DFT results

Crystal  Space group  Case  Method  Remark  Result
AgGaSeS  I212121  1 + 1 superlattice  PET-MAD-S 1.6 (machine-learned potential)  -  mean atomic volume 23.1 A^3/atom
SiSSe  -  two-dimensional crystal, two layers, turned 180°, Se over Si  LDA+SOC  doubtful  VBM depth below vacuum 5.99 eV